Computed values

## aminated monoclinic HfO2(001), with 3.8 bridging NH2 and 3.8 bridging OH per nm², after adding 3.8 HF per nm², one impact of a neutral 50 eV Ar atom, incident along the normal, on a line that passes 0.12 Å from F 0.3 Å above the top and 1.94 Å from Hf 0.8 Å below the top, slab at 0 K, depths below the host's highest atom, negative above it
r²SCAN molecular dynamics results
remark: one trajectory, not a mean
instantaneous separation r between the projectile and its nearest neighbour at 0.8 fs: 3.00 Å
instantaneous separation r between the projectile and its nearest neighbour at 5 fs: 2.67 Å
instantaneous separation r between the projectile and its nearest neighbour at 9.2 fs: 2.26 Å
instantaneous separation r between the projectile and its nearest neighbour at 13.4 fs: 1.66 Å
instantaneous separation r between the projectile and its nearest neighbour at 17.8 fs: 1.32 Å
instantaneous separation r between the projectile and its nearest neighbour at 18.8 fs: 1.33 Å

## clean amorphous Al<sub>2</sub>O<sub>3</sub> surface, one impact of a neutral 15 eV Ar atom, normal-incidence trajectory aimed 0.1 Å off the highest atom (O), 0.10 Å from O at the top and 1.49 Å from Al at depth 0.5 Å below the top, slab at 0 K, depths from the highest host atom, positive downward
r²SCAN molecular dynamics results
remark: one trajectory, not a mean; a learned potential made the glass
instantaneous separation r between the projectile and its nearest neighbour at 97.1 fs: 2.76 Å
instantaneous separation r between the projectile and its nearest neighbour at 138.9 fs: 3.10 Å
instantaneous separation r between the projectile and its nearest neighbour at 180.9 fs: 3.33 Å
instantaneous separation r between the projectile and its nearest neighbour at 222.9 fs: 3.47 Å
instantaneous separation r between the projectile and its nearest neighbour at 264.9 fs: 3.53 Å
instantaneous separation r between the projectile and its nearest neighbour at 306.9 fs: 3.76 Å

## bare (0001) surface of β-Si<sub>3</sub>N<sub>4</sub> in a reconstructed form, one impact of a neutral 5 eV Cl atom, 0° off-normal, 0 K slab, initial line of flight 1.78 Å from N (z = 0.8 Å) and 0.46 Å from Si (z = 1.9 Å), depth z positive into the slab from the outermost host atom
r²SCAN molecular dynamics results
remark: one trajectory, not a mean
instantaneous separation r between the projectile and its nearest neighbour at 80.2 fs: 2.25 Å
instantaneous separation r between the projectile and its nearest neighbour at 97.5 fs: 2.22 Å
instantaneous separation r between the projectile and its nearest neighbour at 115 fs: 2.13 Å
instantaneous separation r between the projectile and its nearest neighbour at 136.6 fs: 2.14 Å
instantaneous separation r between the projectile and its nearest neighbour at 189.9 fs: 2.16 Å
instantaneous separation r between the projectile and its nearest neighbour at 232 fs: 2.24 Å

## bare TiN(100), one impact of a neutral 5 eV Cl atom, incident along the normal, on a line that passes 1.08 Å from N at the top and 1.12 Å from Ti 0.2 Å below the top, slab at 0 K, depths below the host's highest atom, negative above it
r²SCAN molecular dynamics results
remark: one trajectory, not a mean
instantaneous separation r between the projectile and its nearest neighbour at 1.3 fs: 3.39 Å
instantaneous separation r between the projectile and its nearest neighbour at 10.8 fs: 2.84 Å
instantaneous separation r between the projectile and its nearest neighbour at 20.3 fs: 2.33 Å
instantaneous separation r between the projectile and its nearest neighbour at 34.3 fs: 1.80 Å
instantaneous separation r between the projectile and its nearest neighbour at 58.7 fs: 2.41 Å
instantaneous separation r between the projectile and its nearest neighbour at 75.8 fs: 2.67 Å

## amorphous SiO2 with 1.4 free OH per nm², one impact of a neutral 25 eV Ne atom, incident along the normal, aimed at a point 0.1 Å from the highest Si atom, on a line that passes 1.28 Å from O at the top and 1.96 Å from H 0.1 Å above the top, slab at 0 K, depths below the host's highest atom, negative above it
r²SCAN molecular dynamics results
remark: one trajectory, not a mean; a learned potential made the glass
instantaneous separation r between the projectile and its nearest neighbour at 0.8 fs: 2.83 Å
instantaneous separation r between the projectile and its nearest neighbour at 5.1 fs: 2.27 Å
instantaneous separation r between the projectile and its nearest neighbour at 9.3 fs: 1.80 Å
instantaneous separation r between the projectile and its nearest neighbour at 14 fs: 1.58 Å
instantaneous separation r between the projectile and its nearest neighbour at 18.7 fs: 1.25 Å
instantaneous separation r between the projectile and its nearest neighbour at 21.2 fs: 1.32 Å

## clean W(110), one impact of a neutral 50 eV Ar atom, normal incidence, aimed 0.1 Å from the center of the widest gap in the top layer, impact parameters 1.57 and 1.73 Å to two top-layer W atoms, slab temperature 0 K, depth measured from the topmost host atom (negative above it)
r²SCAN molecular dynamics results
remark: one trajectory, not a mean
instantaneous separation r between the projectile and its nearest neighbour at 28.1 fs: 1.71 Å
instantaneous separation r between the projectile and its nearest neighbour at 34.8 fs: 1.71 Å
instantaneous separation r between the projectile and its nearest neighbour at 39.3 fs: 1.48 Å
instantaneous separation r between the projectile and its nearest neighbour at 61 fs: 2.00 Å
instantaneous separation r between the projectile and its nearest neighbour at 93 fs: 2.82 Å
instantaneous separation r between the projectile and its nearest neighbour at 112.5 fs: 3.31 Å

## Si(100)-(2×1) surface with all dimers doubly occupied by F (one per dimer atom), one impact of a neutral 35 eV Ar atom, θ<sub>in</sub> = 0°, aimed 0.1 Å from the topmost atom, here F, along a line 0.11 Å from F 1.5 Å above the top and 0.60 Å from Si in the top level, surface at 0 K, depth below the host's top atom, negative if above
r²SCAN molecular dynamics results
remark: one trajectory, not a mean
instantaneous separation r between the projectile and its nearest neighbour at 66.1 fs: 3.20 Å
instantaneous separation r between the projectile and its nearest neighbour at 105 fs: 2.83 Å
instantaneous separation r between the projectile and its nearest neighbour at 188.7 fs: 3.06 Å
instantaneous separation r between the projectile and its nearest neighbour at 272.4 fs: 3.11 Å
instantaneous separation r between the projectile and its nearest neighbour at 353.4 fs: 2.62 Å
instantaneous separation r between the projectile and its nearest neighbour at 437.4 fs: 3.42 Å

## clean Cu(111), one impact of a neutral 25 eV Kr atom, target at 0 K, bombarded at normal incidence, line of incidence 0.71 and 1.90 Å from two Cu atoms in the top surface plane, depth zero at the highest host atom, negative on the vacuum side
r²SCAN molecular dynamics results
remark: one trajectory, not a mean
instantaneous separation r between the projectile and its nearest neighbour at 54.4 fs: 2.02 Å
instantaneous separation r between the projectile and its nearest neighbour at 95.3 fs: 2.50 Å
instantaneous separation r between the projectile and its nearest neighbour at 175.7 fs: 3.15 Å
instantaneous separation r between the projectile and its nearest neighbour at 247.4 fs: 3.67 Å
instantaneous separation r between the projectile and its nearest neighbour at 285.3 fs: 4.06 Å
instantaneous separation r between the projectile and its nearest neighbour at 355.7 fs: 4.40 Å

## pristine (100) facet of MgO, one impact of a neutral 35 eV Ar atom, normal-incidence trajectory aimed 0.1 Å off the highest atom (O), 0.09 Å from O at the top and 0.10 Å from Mg at depth 2.1 Å below the top, slab at 0 K, depths from the highest host atom, positive downward
r²SCAN molecular dynamics results
remark: one trajectory, not a mean
instantaneous separation r between the projectile and its nearest neighbour at 48.2 fs: 2.25 Å
instantaneous separation r between the projectile and its nearest neighbour at 78.8 fs: 2.50 Å
instantaneous separation r between the projectile and its nearest neighbour at 99.1 fs: 2.41 Å
instantaneous separation r between the projectile and its nearest neighbour at 116.6 fs: 2.39 Å
instantaneous separation r between the projectile and its nearest neighbour at 142.9 fs: 3.45 Å
instantaneous separation r between the projectile and its nearest neighbour at 155.7 fs: 4.13 Å

## free h-BN monolayer in vacuum, one impact of a neutral 50 eV Ar atom, incident at 75° from the normal, on a line that passes 1.94 Å from N at the top and 1.56 Å from B at the top, slab at 0 K, depths below the host's highest atom, negative above it
r²SCAN molecular dynamics results
remark: one trajectory, not a mean
instantaneous separation r between the projectile and its nearest neighbour at 25.9 fs: 2.72 Å
instantaneous separation r between the projectile and its nearest neighbour at 30.1 fs: 2.59 Å
instantaneous separation r between the projectile and its nearest neighbour at 51.5 fs: 2.18 Å
instantaneous separation r between the projectile and its nearest neighbour at 69.1 fs: 2.39 Å
instantaneous separation r between the projectile and its nearest neighbour at 95.5 fs: 3.11 Å
instantaneous separation r between the projectile and its nearest neighbour at 117.4 fs: 3.88 Å